Simulation summary

Au2Sr [P6/mmm] / r2SCAN+rVV10 / density of states within about 0.2 eV of the Fermi level: 0.303 states/eV per atom / mean Fermi velocity: 8.490 10⁵ m/s